When In3AsSb2 in Imm2 (+0.75% uniaxial strain along [100]) is calculated with DFT (PBE), the unit-cell edge length a is 4.632 Å, the b-axis lattice constant is 13.77 Å, the c-axis length is 6.437 Å, the density ρ is 5.362 g/cm3, the nearest-neighbor distance averaged over all atoms is 2.752 Å and the shortest center-to-vertex distance in the In coordination polyhedron is 2.685 Å.
When Ti₂CN in Pmmn (+0.8% uniaxial strain along [010]) is calculated with r2SCAN meta-GGA, the unit-cell edge length a is 3.024 Å, the b-axis lattice constant is 4.312 Å, the c-axis length is 6.065 Å, the density ρ is 5.113 g/cm3, the nearest-neighbor distance averaged over all atoms is 2.129 Å and the shortest center-to-vertex distance in the N coordination polyhedron is 2.147 Å.